Simulation summary

barium lanthanum zinc sulfide (BaLa2ZnS5) in I4/mcm, V_La, in the growth regime where the defect forms most readily
functional: r2SCAN with HSE06 band edges
remark: further charges may be stable
formation energy (charge +3, Fermi level at VBM): 2.16 eV
formation energy (charge +1, Fermi level at VBM): 1.33 eV
formation energy (charge -1, Fermi level at VBM): 2.97 eV
formation energy (charge -3, Fermi level at VBM): 4.59 eV

CdSn0.1Si0.9As2 in I-42d, random alloy
functional: HSE06 hybrid DFT
computed band gap: 1.40 eV

tungsten trioxide (WO3) in P21/c, C_W, in the growth regime where the defect forms most readily
functional: r2SCAN with HSE06 band edges
formation energy (charge +2, Fermi level at VBM): 0.44 eV
formation energy (charge +1, Fermi level at VBM): 3.09 eV
formation energy (charge 0, Fermi level at VBM): 4.89 eV
formation energy (charge -1, Fermi level at VBM): 6.12 eV
formation energy (charge -2, Fermi level at VBM): 7.39 eV

cadmium telluride (CdTe), diffusion of Cd-site Ti via Cd vacancies, neutral
functional: r2SCAN meta-GGA
energy barrier for three-dimensional migration: 1.28 eV
peak energy of the highest guest-atom jump: 1.28 eV

tetragonal double perovskite Sr2GaSbO6, (100) slab, top layer 2 O, then Sr2GaSbO2
functional: r2SCAN meta-GGA
E − E_VBM of occupied surface states: 0.72 eV
surface LUMO depth below the bulk conduction band minimum: 0.11 eV
isotropic surface stress f (tensile positive): 0.5 N/m

Al2O3 in Pbcn, (100) surface, ending in O over Al
functional: r2SCAN meta-GGA
E − E_VBM of occupied surface states: 0.72 eV
surface LUMO depth below the bulk conduction band minimum: 0.99 eV
isotropic surface stress f (tensile positive): -1.4 N/m

wollastonite (CaSiO3) in P-1, interstitial O
functional: HSE06 hybrid DFT
(+2/+1) defect level above the top of the valence band: 0.59 eV
(+2/+1) defect level below the bottom of the conduction band: 6.07 eV
(+1/0) defect level above the top of the valence band: 1.19 eV
(+1/0) defect level below the bottom of the conduction band: 5.47 eV
(0/−2) defect level above the top of the valence band: 3.32 eV
(0/−2) defect level below the bottom of the conduction band: 3.34 eV

copper magnesium vanadium oxide (CuMgVO4) in Cmcm, (010) slab, top layer 2 O, then Cu, from the bulk band edges
functional: r2SCAN meta-GGA
electron affinity (EA): 4.46 eV

copper aluminum tin selenide (CuAlSnSe4) in I-4, Al_Sn
functional: r2SCAN+rVV10 with HSE06 band edges
(0/−1) defect level above the top of the valence band: 0.07 eV
(0/−1) defect level below the bottom of the conduction band: 1.52 eV

titanium (Ti) in Fmmm, (111) slab, top layer Ti, then Ti
functional: r2SCAN meta-GGA
γ_surf: 1.89 J/m2
observed: Ti (phase not stated): mean surface energy 1.69 J/m² (at the melting point)

Al2 As2 Cs2 O7 in Imm2, (010) slab, top layer a half-occupied layer of Cs2O, then AlO, from the bulk band edges
functional: r2SCAN meta-GGA
valence band maximum below the vacuum level: 4.86 eV

Yb-Ir-In compound YbIrIn5 in P4/mmm, (001) slab, top layer a half-occupied layer of Ir, then 2 In
functional: r2SCAN meta-GGA
work function: 4.53 eV

orthorhombic SiP in Cmc21, Ge on P's site, site 4a at 0 0.0 0.64, in the growth that favours it most
functional: r2SCAN+rVV10 with HSE06 band edges
energy of defect formation with the Fermi level at the gap centre: 1.01 eV

barium copper arsenide (BaCu2As2) in I4/mmm, (103) slab, top layer Cu, then As
functional: r2SCAN meta-GGA
work function: 3.43 eV

ordered Ba0.25Sr0.75TiO3 in P4/mmm, (101) slab, top layer a half-occupied layer of SrO, then TiO2, SrO, TiO2 and BaO
functional: r2SCAN meta-GGA
perpendicular relaxation of the outermost oxygen atoms away from the slab's central plane: 0.02 Å
perpendicular relaxation of the outermost strontium atoms away from the slab's central plane: -0.29 Å

lanthanum rhodium tin germanide (LaRh2SnGe) in P4/nmm, (001) slab, top layer La, then Ge
functional: r2SCAN meta-GGA
work function: 2.09 eV

O1 S2 Y2 in P21/c, Zr_Y, 4e Wyckoff site, (x, y, z) = (0.08, 0.14, 0.32)
functional: r2SCAN with HSE06 band edges
remark: further charges may be stable
spectral width of the emission at T = 300 K (h⁺ capture, initial q = 0): 0.44 eV

strontium calcium manganese oxide (Sr3CaMnO6) in R-3c, (01-12) slab, top layer a half-occupied layer of SrCa, then O
functional: r2SCAN+U
surface LUMO depth below the bulk conduction band minimum: 1.00 eV
isotropic surface stress f (tensile positive): 0.7 N/m

tetragonal perovskite lead titanate, Ti_Pb
functional: r2SCAN with HSE06 band edges
remark: further charges may be stable
spectral width of the emission at T = 300 K (h⁺ capture, initial q = +1): 0.61 eV

β-silicon nitride in P63/m, Si_N, crystallographic site 2c: x/a = 1/3, y/b = 2/3, z/c = 0.25
functional: HSE06 hybrid DFT
remark: further charges may be stable
spectral width of the emission at T = 300 K (h⁺ capture, initial q = -1): 0.63 eV

ferroelectric orthorhombic hafnium oxide, La_Hf–Mg_Hf pair
functional: HSE06 hybrid DFT
remark: the host may rearrange around Mg_Hf(+1)
binding energy of the complex (> 0 is attractive) for (La_Hf-Mg_Hf)^{×} formed from La_Hf′ + Mg_Hf^{•}: 1.22 eV

magnesium aluminum sulfide (Mg2Al2S5) in P-3m1, Si_Al, in the growth regime where the defect forms most readily
functional: r2SCAN+rVV10 with HSE06 band edges
energy of defect formation with the Fermi level at the gap centre: 1.24 eV

zirconium palladium phosphide (Zr5Pd9P7) in Amm2, (010) slab, top layer a half-occupied layer of Zr, then Pd and, on the other side, top layer a half-occupied layer of Zr, then P
functional: r2SCAN meta-GGA
avg. surface energy γs: 1.62 J/m2
mean direction-averaged surface stress (tensile positive): 1.5 N/m

Ba2 Se2 Si1 Te2 in P21/m, (10-1) slab, top layer Ba, then Te
functional: r2SCAN+rVV10
perpendicular relaxation of the outermost barium atoms away from the slab's central plane: -0.29 Å